C16 NiZr2, titanium on the zirconium site, 1 in 16 by r2SCAN (remark: doubtful: it includes the strain energy of another functional's geometry) -> substitution energy 0.24 eV
Cs3F4K in Pm-3m by PET-MAD-S 1.6 (machine-learned potential) -> shear modulus (VRH average) 11.99 GPa, isotropic Young's modulus in the Voigt–Reuss–Hill (VRH) scheme 31.11 GPa, ω_max(Γ) of the simulation cell 169.1 1/cm, Poisson's ratio (Voigt–Reuss–Hill average) 0.297, polycrystalline P-wave velocity 3.156 km/s, vt (polycrystal) 1.696 km/s
GeSc2SeTe3 in Imm2 by PW91 -> calculated min. direct gap 0.293 eV
AsGaInSb(11-20) slab in R3m, 6.4 Å film by LDA -> work function Φ 4.96 eV
C2NNb3Ta3 in P3 by r2SCAN -> density of states within about 0.4 eV of the Fermi energy 0.336 states/eV per atom, ΔE_mix vs. P31m TaNbN and P31m TaNbC -13.85 meV atom⁻¹
GaIn3SSe3 in P3m1, antimony on the selenium site (site 2 of 3), under -1.5% of biaxial strain in the (0001) plane (on the ordered crystal's own axes), 16.7% Sb by PBE+D3 (remark: doubtful) -> total spin magnetic moment of the cell 0.190 Bohr magnetons, largest single-site spin moment (m_max) 0.148 Bohr magnetons
AlIn2O6Sc in R3 by MACE-MPA-0 (machine-learned potential) -> elastic tensor component C44 78.67 GPa, ω_max(Γ) of the simulation cell 627.8 1/cm, Poisson's ratio (Voigt–Reuss–Hill average) 0.295, polycrystalline P-wave velocity 6.980 km/s, vt (polycrystal) 3.767 km/s, Debye temperature from elastic wave velocities 553.0 K
zinc monoselenide (ZnSe), (110) film, about 12 Å thick, with S for the outermost Se by PBE -> calculated band-gap energy 1.60 eV
GaIn2Sb3 in I-4m2 by PBE -> E_form -0.12 eV/atom
rock-salt ZrN in Fm-3m, (001) surface, 9.1 Å film by r2SCAN -> work function Φ 1.89 eV [experiment: ZrN (Fm-3m): work function 3.9 eV]
NaSnS2 in R-3m, (11-20) surface, 3.8 Å film by PBEsol -> average nearest-neighbor distance 2.527 Å, separation of the film's two opposite outermost atomic planes 1.888 Å, closest atom–atom distance 2.450 Å
rock-salt lithium chloride(110) slab, 9.1 Å film by SevenNet-0+D3(BJ) (machine-learned potential) -> E_surf 0.56 J m⁻²
AlCu in R-3m, (11-20) surface, 8.2 Å film by LDA (remark: doubtful: it includes the strain energy of another functional's geometry) -> E_surf 1.63 J m⁻²
Fe6Ge4Li in R-3m by r2SCAN+rVV10 -> net magnetic moment μ 1.22 μB/atom
Co2Ge3Hf3(001) slab in Cmcm, 19.7 Å film by PBE -> calculated band-gap energy 0.00 eV
F6LiNa5 in P-3m1, neutral vacant sodium site (site 3 of 3), 36-atom cell, from the pure elements by PBE -> E_form 5.86 eV
SSe3Sn2, sheet by r2SCAN -> electron affinity χ 5.42 eV
AsHf2PRu2 in P-6, lead on the arsenic site (next to 6 Hf and 3 Ru), 1 in 6 by PBE (remark: doubtful: it includes the strain energy of another functional's geometry) -> substitution energy 3.03 eV
rubidium aluminate (RbAlO2) in Pna2_1, (100) surface plane, 8.5 Å film by r2SCAN -> ionization potential 3.28 eV
ReSe4W in Cm, sheet, 1 layer by PBE+D3(BJ) -> density of states within about 0.2 eV of the Fermi energy 0.371 states/eV per atom
wurtzite boron monophosphide(11-20) slab, 8.0 Å film by PBE+D4 -> ionization potential 5.76 eV
niobium monophosphide (NbP) in P-6m2, (11-20) surface plane, 6.6 Å film by r2SCAN -> average nearest-neighbor distance 2.472 Å, separation of the film's two opposite outermost atomic planes 5.000 Å, closest atom–atom distance 2.444 Å
Ni3Sn-type InTi3(0001) slab, 9.5 Å film by r2SCAN -> work function Φ 4.29 eV
Br3Cl3Cs2Sn in Fmm2 by PET-OMat-S (machine-learned potential) -> vt (polycrystal) 1.061 km/s, Debye temperature from elastic wave velocities 105.5 K
face-centered cubic aluminium(111) slab, 20.9 Å film by MS2 -> density of states within about 0.2 eV of the Fermi energy 0.362 states/eV per atom
Ru2Si2Y in I4/mmm, cerium on the yttrium site, 1 in 5 by PBEsol -> density of states within about 0.4 eV of the Fermi energy 0.741 states/eV per atom
TiPtGe2 in Pmn21, (100) surface, 3.7 Å film by r2SCAN -> electron affinity χ 4.26 eV
AlInSb2 in Pmm2 by PBE -> unit-cell parameter a 5.504 Å, lattice parameter b 5.806 Å, c-axis lattice parameter 3.256 Å
rutile titanium(IV) oxide(110) slab, 13.0 Å film by PBEsol -> E_surf 0.55 J m⁻² [experiment: TiO2 (rutile, P42/mnm): mean surface energy 2.2 J/m² (surface enthalpy)]
rutile-type silicon(IV) oxide, neutral vacant silicon site, 24-atom cell by PBE (remark: doubtful: the moment doesn't fit the electron count, so bands are partly filled on this k-mesh) -> total spin magnetic moment of the cell 3.489 Bohr magnetons, largest single-site spin moment (m_max) 0.541 Bohr magnetons
CdMg2O3(110) slab in I4/mmm, 4.4 Å film by PBEsol -> electron affinity χ 3.24 eV
HfSe4Sn in P-3m1, tellurium on the selenium site (next to 3 Hf), 1 in 16 by HSE06 -> calculated largest spacing between adjacent energy levels near the Fermi level 0.804 eV, calculated highest occupied to lowest unoccupied eigenvalue gap 0.804 eV